{"compound": "InSi2P", "space_group": "Pmn21", "method": "a learned potential, harmonic, on a structure that the potential relaxed and DFT didn't", "MLIP-predicted lowest ω_opt(Γ) (< 0 if imaginary) [cm⁻¹]": 63, "highest zone-centre mode wavenumber from an ML force field neglecting LO/TO splitting [cm⁻¹]": 507, "lowest cell-doubling zone-boundary phonon frequency (MLIP, imaginary modes shown as negative) [cm⁻¹]": 51, "frequency of the most unstable phonon mode with a machine-learned interatomic potential (negative, or 0 if all modes are stable) [cm⁻¹]": 0, "highest phonon frequency from a machine-learned interatomic potential [cm⁻¹]": 508, "MLIP-predicted mean phonon wavenumber [cm⁻¹]": 276}
{"compound": "Sr4Ge3O10", "space_group": "I4/mmm, tetragonal", "method": "DFT-r2SCAN", "calculated band gap E_g [eV]": 1.75}
{"compound": "Re2OsIr", "space_group": "Pmm2, orthorhombic", "method": "DFT-r2SCAN", "calculated band gap E_g [eV]": 0.00}
{"compound": "Li2PdAg(110) slab", "space_group": "Fm-3m, cubic", "method": "DFT-r2SCAN", "work function φ [eV]": 3.57}
{"compound": "B2BiAs", "space_group": "P-4m2, tetragonal", "method": "DFT-HSE06", "calculated minimum vertical gap between the valence and conduction bands [eV]": 1.29}
{"compound": "Ta2W2O11", "space_group": "C2", "method": "r²SCAN+U", "volumetric mass density [g/cm^3]": 7.22, "decomposition energy ΔE_d (compound minus competing phases) [meV/atom]": 10}
{"compound": "Cs2BeGeTe4", "space_group": "Fddd, orthorhombic", "system": "bands: hse06, direction: fastest, kelvin: 300, field: 100, length: 50", "method": "ensemble Monte Carlo (on r²SCAN's valleys corrected by HSE06)", "remark": "still rising where the simulation ends", "peak drift velocity v_p of electrons [10⁷ cm/s]": 0.34}
{"compound": "ScMnNi2(100) slab", "space_group": "P4/mmm, tetragonal", "method": "DFT-r2SCAN", "surface energy σ [J m-2]": 1.59}
{"compound": "Mg2NTe", "space_group": "P63/mmc", "method": "G0W0@r²SCAN", "G0W0 electron lifetime at 2 eV [fs]": 7.3, "inelastic mean free path of electrons at 2 eV from one-shot GW [nm]": 5.4, "inelastic mean free path of electrons at 5 eV from one-shot GW [nm]": 3.3, "τ_h at 2 eV (G₀W₀) [fs]": 18.6, "G0W0 hole inelastic mean free path at 2 eV [nm]": 7.5}
{"compound": "Sc2B2Se", "space_group": "P-6m2", "system": "spin-orbit: if heavy", "method": "phonons alone in r²SCAN, at 300 K", "intrinsic (phonon-limited) resistivity ρ at room temperature [μΩ-cm]": 19.34, "r2SCAN electron mean free path at room temperature, including any spin-orbit correction [nm]": 8.0}
{"compound": "SnGeSi4", "space_group": "P-3m1, trigonal", "system": "temperature: 300", "method": "DFT-HSE06", "highest principal lattice thermal conductivity at room temperature from the Peierls–Boltzmann equation with the HSE06 hybrid functional [W/m-K]": 49.52, "average lattice thermal conductivity without isotope scattering at room temperature from the Boltzmann transport equation using HSE06 [W/m-K]": 42.27, "fraction of the scattering of heat-carrying phonons arising from four-phonon (4ph) processes in an HSE06 Boltzmann transport calculation at room temperature [%]": 8.1, "mean free path above which phonons carry half of the heat at room temperature (Boltzmann transport, HSE06) [nm]": 124.5, "a-axis lattice thermal conductivity at room temperature (BTE, HSE06) [W/m-K]": 49.52, "b-axis lattice thermal conductivity at room temperature (HSE06, phonon BTE) [W/m-K]": 49.52}
{"compound": "CuAlTe2", "space_group": "I-42d", "system": "temperature: 300", "measured": "thermal conductivity = 0.032 W/(cm K) (chalcopyrite)", "method": "Boltzmann equation in PET-MAD, on a structure that the potential relaxed and DFT didn't", "average κ_L at room temperature (MLIP, BTE) [W/m-K]": 10.72, "highest principal lattice thermal conductivity at room temperature from the Peierls–Boltzmann equation with a machine-learned force field [W/m-K]": 10.76, "lowest principal lattice thermal conductivity (LTC) at room temperature from a phonon BTE calculation with a machine learning potential (MLP) [W/m-K]": 10.70, "MLIP-based Boltzmann-transport lattice thermal conductivity anisotropy (highest/lowest direction) at room temperature": 1.00, "orientation-averaged phonon thermal conductivity at room temperature excluding phonon-isotope scattering (BTE with MLIP force constants) [W/m-K]": 10.96, "average phonon linewidth-to-frequency ratio at room temperature from the Boltzmann transport equation with a machine-learned interatomic potential [%]": 0.94}
{"compound": "ZnBe3Br8", "space_group": "Cc", "system": "temperature: 300", "method": "Boltzmann equation in PET-MAD, on a structure that the potential relaxed and DFT didn't", "average κ_L at room temperature (MLIP, BTE) [W/m-K]": 0.38, "highest principal lattice thermal conductivity at room temperature from the Peierls–Boltzmann equation with a machine-learned force field [W/m-K]": 0.43, "lowest principal lattice thermal conductivity (LTC) at room temperature from a phonon BTE calculation with a machine learning potential (MLP) [W/m-K]": 0.34, "MLIP-based Boltzmann-transport lattice thermal conductivity anisotropy (highest/lowest direction) at room temperature": 1.27, "orientation-averaged phonon thermal conductivity at room temperature excluding phonon-isotope scattering (BTE with MLIP force constants) [W/m-K]": 0.38, "average phonon linewidth-to-frequency ratio at room temperature from the Boltzmann transport equation with a machine-learned interatomic potential [%]": 2.90}
{"compound": "Rb2HgZn2GeTe6", "space_group": "C2/c", "system": "(11-2) surface", "method": "r²SCAN+rVV10", "surface energy σ [J m-2]": 0.31}
{"compound": "B1 calcium polonide", "system": "temperature: 300", "method": "Boltzmann equation in r²SCAN", "orientation-averaged phonon thermal conductivity at room temperature from r²SCAN Boltzmann transport calculations [W/m-K]": 7.99, "lattice thermal conductivity along the least conductive direction at room temperature (BTE, r2SCAN) [W/m-K]": 7.99, "κ_L,max/κ_L,min at room temperature (r2SCAN, BTE)": 1.00, "mean relative phonon linewidth at room temperature (BTE, r2SCAN) [%]": 2.25, "Wigner coherence term as a fraction of the total lattice thermal conductivity at room temperature (r2SCAN, Boltzmann transport) [%]": 0.67}
{"compound": "HfSnCl6", "space_group": "R-3, rhombohedral", "method": "r²SCAN+rVV10", "volumetric mass density [g/cm^3]": 3.96, "decomposition energy ΔE_d (compound minus competing phases) [meV/atom]": 13, "atomisation energy per atom [eV/atom]": 4.04}
{"compound": "LiAgCdSnSe4", "space_group": "Pc", "method": "DFT-HSE06", "calculated minimum vertical gap between the valence and conduction bands [eV]": 1.74}
{"compound": "Pd4BH3", "space_group": "Pbam", "system": "(010) surface", "method": "DFT-r2SCAN", "work function φ [eV]": 5.13}
{"compound": "HfTa6O12", "space_group": "Imm2, orthorhombic", "system": "wavelength: 555, thickness: 200", "method": "DFT-r2SCAN", "CIELAB b*": 2, "CIE 1976 a,b chroma": 2, "integrated solar absorptance A_sol of an optically flat surface [%]": 71, "light transmittance τ_v of a layer of thickness 200 nm under daylight illumination [%]": 1, "width of the photon-energy range with indefinite permittivity [eV]": 0.20, "reflectance difference between polarizations at 555 nm [points]": 9}
{"compound": "La4O3N", "space_group": "Pm-3m", "method": "DFT-r2SCAN", "volumetric mass density [g/cm^3]": 7.36, "decomposition energy ΔE_d (compound minus competing phases) [meV/atom]": 16, "atomisation energy per atom [eV/atom]": 6.34, "density of states at the Fermi level [per eV per atom]": 0.37}
{"compound": "NbMo2Al", "space_group": "P4_2/mmc, tetragonal", "method": "DFT-r2SCAN", "intermediate principal plasma energy normalized to the largest": 0.76, "integrated solar absorptance A_sol of an optically flat surface [%]": 38, "light transmittance τ_v of a layer of thickness 10 nm under daylight illumination [%]": 16, "−Re(ε)/Im(ε) at a wavelength of 633 nm": 0.00, "spectral reflectance at 633 nm [%]": 57, "reflectance difference between polarizations at 633 nm [points]": 2}
{"compound": "BeIn2S4", "space_group": "Pnma", "method": "DFT-r2SCAN", "B_0 [GPa]": 80}
{"compound": "PtI2", "space_group": "Pmna", "measured": "PtI2 (phase not stated): formation enthalpy = -17 kJ/mol (298.15 K)", "method": "DFT-r2SCAN", "heat of formation [eV/atom]": -0.16}
{"compound": "La2Cu2O5", "space_group": "Pnma, orthorhombic", "method": "r²SCAN+U", "elastic shear modulus [GPa]": 42, "Young's modulus of elasticity [GPa]": 111}